{"compound": "α-cristobalite SiO2(101) with 4.9 single silanols per nm²", "system": "reaction O-Ge(OEt)3* + NH3 → O-Ge(NH2)(OEt)2* + EtOH (co-reactant's ligand exchange; following O-H* + Ge(OEt)4 → O-Ge(OEt)3* + EtOH; the grafted Ge is bonded to one O of the surface), 1.63 nm² cell", "method": "r2SCAN+rVV10", "remark": "this method missed its lab check on barriers; a higher saddle may lie on the way", "activation barrier (from the adsorbed state) [eV]": 0.72, "transition-state energy (relative to the separated reactants) [eV]": -0.02, "reverse barrier (from the adsorbed products) [eV]": 0.34, "overall barrier (largest rise from any state to a later one, desorption included) [eV]": 1.27}
{"compound": "Ge(100)-2×1 with the dangling bond of every dimer atom saturated by one H", "system": "etch step Br2(g) → Br (on a further H) + Br (on the site's own Ge and its neighbour Ge), with the surface's Ge-Ge (the named bond) and Ge-H parted, which frees HBr (the first reaction of Br2 near the Ge-Ge dimer bond of (*Ge)2(*GeH)GeBr), in-plane cell area of 1.28 nm²", "method": "HSE06-D3(BJ)//r2SCAN+rVV10", "remark": "r2SCAN+rVV10 missed its lab check on barriers; another bond may react more easily", "activation barrier (from the adsorbed state) [eV]": 0.43, "transition-state energy (relative to the separated reactants) [eV]": -0.02, "reverse barrier [eV]": 1.22}
{"compound": "adsorbate-free α-Al2O3(1-102)", "system": "etch step (*Cl)2(*O)2AlCl → the surface without it + AlCl3(g) (AlCl3 leaving; once the site has reacted with 3 HCl), in-plane cell area of 1.22 nm²", "method": "r2SCAN+rVV10", "remark": "not checked against measurements; a lower path may exist; the products lie above the transition state; the saddle covers only part of the step", "activation barrier [eV]": 0.25}
{"compound": "Si(100) 2×1 with both atoms of every dimer bearing one F", "system": "etch step (*O)(*Si)(*SiF)SiF + F(g) → (*O)(*SiF)SiF2 + *Si• (F• breaking the Si-Si back bond; O inserted in one of its back bonds), cell area 1.18 nm²", "method": "r2SCAN+rVV10", "remark": "this method missed its lab check on barriers; no saddle was found; semilocal DFT tends to lower or remove radicals' barriers", "activation barrier (from the start of the path) [eV]": 0.00}
{"compound": "otherwise clean AlAs(001)-c(4×4)β", "system": "reaction C(CH3)3* → H* + CH2C(CH3)2(g) (β-hydride elimination; the group's β H atom goes to a surface As atom that is two bonds from its site) at the two atoms of one dimer (As-C(CH3)3 and bare As), central dimer of the block, 1.28 nm² surface cell", "method": "rev-vdW-DF2//r2SCAN+rVV10", "remark": "not checked against measurements; a higher saddle may lie on the way; the saddle covers only part of the step", "activation barrier [eV]": 1.20, "reverse barrier (from the adsorbed products) [eV]": 0.33}
{"compound": "(100)-(2×1) Si0.5Ge0.5 with one F on each dimer atom", "system": "etch step H(g) → H (on its neighbour Si), with the surface's Ge-Si parted (the first reaction of H• near the Ge-Si back bond of (*Si)2GeF2; once the site has reacted with 1 F2), near the site: one Si atom starts bonded to Si at 2.35, Ge at 2.39, Ge at 2.39, Ge at 2.40 Å, 1.22 nm² cell", "method": "r2SCAN+rVV10", "remark": "this method missed its lab check on barriers; another bond may react more easily; no saddle was found; one random arrangement of the alloy; semilocal DFT tends to lower or remove radicals' barriers", "activation barrier (from the start of the path) [eV]": 0.00}